Calculated properties

compound & space group & case & theory & remark & result & experiment \\
\hline
Mg₆S₅Se & C2/m & - & GGA-PBEsol & - & hole effective mass (harmonic mean over directions) 0.463 m0; Voigt–Reuss–Hill shear modulus 52.93 GPa; Hill-averaged Young's modulus 129.0 GPa; Poisson's ratio from the Hill-averaged bulk and shear moduli 0.218; aggregate compressional wave velocity V_P 7.009 km s⁻¹ & - \\
Mo₂VReS₈ & Imm2 & +1.2% biaxial strain in the (010) plane & optB88-vdW & - & hole effective mass (harmonic mean over directions) 0.805 m0 & - \\
TiO₂ (titania) & Ama2 & on the lattice of GeO2 & r²SCAN & - & hole effective mass (harmonic mean over directions) 2.479 m0; median optical transition energy E_med 7.306 eV & unstrained TiO2 (anatase, I41/amd): hole mass = 0.8 m_e \\
SrAu2SiS4 & I222 & - & r²SCAN & - & hole effective mass (harmonic mean over directions) 0.529 m0 & - \\
CuGa₂PS₂ & I-4m2 & - & r²SCAN & - & hole effective mass (harmonic mean over directions) 0.406 m0 & - \\
Li₁₂As₂BiP & Imm2 & - & r2SCAN+D4 & doubtful & hole effective mass (harmonic mean over directions) 0.414 m0 & - \\
Ba₂Al₂O₅ & Immm & - & DFT-LDA & doubtful & hole effective mass (harmonic mean over directions) 1.834 m0 & - \\
alpha-boron & R-3m & +0.8% biaxial strain in the (11-20) plane & r²SCAN & - & hole effective mass (harmonic mean over directions) 0.278 m0; strain energy 1.531 meV atom⁻¹; mean in-plane normal stress in the tension-positive convention 4.399 GPa & unstrained B (β-rhombohedral, R-3m): hole mass = 1.8 m_e \\
BaCa₂ZnSnSiO₈ & P3 & - & GGA-PBEsol & doubtful & hole effective mass (harmonic mean over directions) 2.727 m0 & - \\
Sn2GeSi5 & P1 & - & r²SCAN & - & hole effective mass (harmonic mean over directions) 0.152 m0; E − E(Amm2 ordering) 6.027 meV atom⁻¹ & - \\
SrAl₂S₄ (strontium thioaluminate) & I422 & - & GGA-PBEsol & doubtful & hole effective mass (harmonic mean over directions) 1.338 m0 & - \\
CsRb₂PO₄ & I-42m & - & r²SCAN & doubtful: two programs disagree under PBEsol & hole effective mass (harmonic mean over directions) 4.474 m0 & - \\
Ca₂NCl (calcium nitride chloride) & R-3m & - & DFT-LDA & doubtful & hole effective mass (harmonic mean over directions) 2.048 m0 & - \\
SrSiF6 & R-3 & - & DFT-LDA & doubtful & hole effective mass (harmonic mean over directions) 7.285 m0 & - \\
C2H10N2O5 & P21212 & at 2 GPa & TASK & doubtful & hole effective mass (harmonic mean over directions) 5.261 m0 & - \\
KFeO₃ & R-3 & - & r²SCAN & doubtful & hole effective mass (harmonic mean over directions) 3.534 m0 & - \\
Ba₅Bi₂OSe & P4/mmm & - & r²SCAN & - & hole effective mass (harmonic mean over directions) 0.235 m0; Voigt–Reuss–Hill shear modulus 20.92 GPa; Hill-averaged Young's modulus 52.31 GPa; stiffness matrix element C11 66.99 GPa; stiffness matrix element C12 19.04 GPa & - \\
ordered Ge₀.₅Si₀.₅O₂ & P-42₁m & +1.6% biaxial strain in the (001) plane & r²SCAN & - & hole effective mass (harmonic mean over directions) 1.347 m0; strain energy 5.622 meV atom⁻¹; mean in-plane normal stress in the tension-positive convention 6.857 GPa & - \\
BaSrTi₂O₆ (BST50) & R3m & - & DFT-LDA & doubtful & hole effective mass (harmonic mean over directions) 1.327 m0 & - \\
CsAs₄N₃O₆ & P6/mmm & +3.6% shear strain between [1-100] and [11-20] & r²SCAN & doubtful & hole effective mass (harmonic mean over directions) 2.420 m0 & - \\
ordered Ta₁.₅Nb₀.₅O₅ & Cm & +1.6% biaxial strain in the (001) plane, other dimensions held & r²SCAN & doubtful & hole effective mass (harmonic mean over directions) 2.224 m0 & - \\
Fe₂Te₃O₁₂ & P2₁/c & - & r²SCAN & not the ground state; doubtful & hole effective mass (harmonic mean over directions) 2.080 m0 & - \\
AgZnGaS₃ & Cm & - & GGA-PBEsol & doubtful & hole effective mass (harmonic mean over directions) 1.052 m0 & - \\
MgTiO₃ (magnesium metatitanate) & I4/m & - & GGA-PBEsol & - & hole effective mass (harmonic mean over directions) 3.407 m0 & - \\